DFT results

According to HSE06 ΔSCF on r²SCAN+rVV10 geometries, a C atom (in C5H10O2; bonded to 3 H and C; one of 3 alike) of reacted tBuCOOH (turned into C6H13O2 (with CH3 from the slab, on Si)) on SiO2 (amorphous, Si-CH3 coverage 4.1 nm⁻²) (adsorption density 0.69 nm⁻²) (remark: its lab check passed, but had no case like this; one small patch, and a learned potential made the glass; other products may be lower) has a C 1s binding energy (referenced to the vacuum level of the adsorbate-free surface, calibrated to one measured line) of 289.47 eV.
According to r²SCAN ΔSCF on r²SCAN+rVV10 geometries, a C atom (in C6H15O3Si; bonded to 2 H, O and C; one of 3 alike) of the adsorbed product of the step Si-H* + Si(OEt)4 → Si-Si(OEt)3* + EtOH on Si(100)-(2×1) with two H atoms per dimer, one at each end (adsorption density 0.85 nm⁻²) (remark: its lab check passed, but had no case like this; the product may have lower forms) has a C 1s binding energy (referenced to the vacuum level of the adsorbate-free surface, calibrated to one measured line) of 291.06 eV.
At the PBEsol ΔSCF on r²SCAN+rVV10 geometries level, a C atom (bonded to 2 O and C) of intact adsorbed tBuCOOH on amorphous Al2O3 with 7.2 OH groups/nm² (adsorption density 0.90 nm⁻²) (remark: one small patch, and a learned potential made the glass; the surface is metastable, as it has a lower form; less sure, as electrons probably drifted into a level that the hole pulls down) shows a C 1s binding energy (referenced to the vacuum level of the adsorbate-free surface, calibrated to one measured line) of 294.48 eV.
According to r²SCAN ΔSCF on r²SCAN+rVV10 geometries, a C atom (in C6H16N, which has no bond to the surface; bonded to 2 H, N and C; one of 3 alike) of reacted NEt3 (turned into C6H16N (with H from the slab, with no bond to the surface)) on Ru(0001) with 1 ML of H in fcc sites (adsorption density 0.99 nm⁻²) (remark: its lab check passed, but had no case like this; other products may be lower; the hole is probably overscreened in this small cell; a charge-transfer final state, so the main line may lie higher) has a C 1s core-level binding energy relative to EF (calibrated against one experimental peak) of 287.79 eV.
At the r²SCAN ΔSCF on r²SCAN+rVV10 geometries level, a C atom (bonded to H, O and C, and to O of the surface) of intact adsorbed butanal on hydroxylated (-111) face of monoclinic-phase HfO2 bearing 2.3 terminal and 2.3 bridging OH groups per square nanometer (adsorption density 0.76 nm⁻²) (remark: its lab check passed, but had no case like this; a bond of the surface opens) shows a C 1s binding energy (referenced to the vacuum level of the adsorbate-free surface, calibrated to one measured line) of 292.26 eV.
According to PBEsol ΔSCF on r²SCAN+rVV10 geometries, a C atom (bonded to H and 2 C, and to Mo of the surface; C-C 1.43 to 1.46 Å, C-surface Mo 2.25 Å; one of 2 alike) of intact adsorbed benzotriazole on clean Mo(110) (adsorption density 0.89 nm⁻²) (remark: its lab check passed, but had no case like this) has a C 1s core-level binding energy relative to EF (calibrated against one experimental peak) of 284.26 eV.
At the PBEsol ΔSCF on r²SCAN+rVV10 geometries level, a C atom (in CH3Al; bonded to 3 H and Al) of reacted AlMe3 (split into CH3Al (on Co and Si) and 2 × CH3 (on Si)) on clean Si-Co-Si trilayer-terminated CoSi2(111) (adsorption density 0.91 nm⁻²) (remark: its lab check passed, but had no case like this; other products may be lower) shows a C 1s core-level binding energy relative to EF (calibrated against one experimental peak) of 283.23 eV.
According to r²SCAN ΔSCF on r²SCAN+rVV10 geometries, a C atom (bonded to 3 H and N; one of 8 alike) of intact adsorbed Mo(NMe2)4 on Si3N4 (amorphous, 4.3 NH2 + 4.3 NH per nm²) (adsorption density 0.86 nm⁻²) (remark: its lab check passed, but had no case like this; one small patch, and a learned potential made the glass; the surface is metastable, as it has a lower form; partly dissociated, with a bond stretched by over 18%; a bond of the surface opens) has a C 1s binding energy (referenced to the vacuum level of the adsorbate-free surface, calibrated to one measured line) of 289.96 eV.
At the RPBE ΔSCF on r²SCAN+rVV10 geometries level, a C atom (in C5MoO5; bonded to O, and to O and Ir of the surface) of reacted Mo(CO)6 (split into C5MoO5 (on Ir and O) and CO (on Ir)) on (111) surface of iridium with 25% of its fcc hollows occupied by oxygen in a 2×2 superstructure (adsorption density 0.98 nm⁻²) (remark: its lab check passed, but had no case like this; other products may be lower) shows a C 1s core-level binding energy relative to EF (calibrated against one experimental peak) of 286.59 eV.